monoclinic LiScI4 (C2/m, #12) | LDA (remark: doubtful) | CBM effective mass 1.16 mₑ
tetragonal Cu2CrS4 (I-42m, #121) | rVV10 (remark: doubtful: the gap is so narrow that the bands may be inverted) | CBM effective mass 1.55 mₑ
rhombohedral CsNaTlBi (R3m, #160) | GGA-PBEsol (remark: doubtful: the gap is so narrow that the bands may be inverted) | CBM effective mass 0.28 mₑ
monoclinic NbTeI3 (P2/c, #13), freestanding sheet, 2 layers | r2SCAN+D3(BJ) | CBM effective mass 0.87 mₑ
trigonal ordered In0.25Al0.75P0.5Sb0.5 (P3m1, #156) | HSE06 | CBM effective mass 0.22 mₑ
cubic SiO2 (Fd-3m, #227) | r²SCAN | CBM effective mass 0.60 mₑ; vs experimental value: SiO2 (amorphous): electron mass = 0.5 m_e (film, tunnelling effective mass, thermally grown thin oxide, Fowler-Nordheim tunnelling)
tetragonal NaLiMnI4 (I-4, #82) | r2SCAN+rVV10 (remark: doubtful) | CBM effective mass 3.82 mₑ
monoclinic Bi5SbS4Te5 (Cm, #8), freestanding sheet, 2 layers | r2SCAN+D3(BJ) | CBM effective mass 0.15 mₑ
ZnCd3Se8 (R-3) | GGA-PBEsol | CBM effective mass 0.26 mₑ
CaBi2O6 (P-31m) | HSE06 | CBM effective mass 0.37 mₑ
monoclinic Ga2Te4Se (C2/m, #12) | r2SCAN+D4 | CBM effective mass 0.36 mₑ
orthorhombic ordered CsRbTe0.5Se0.5 (Imma, #74) | r²SCAN | CBM effective mass 0.33 mₑ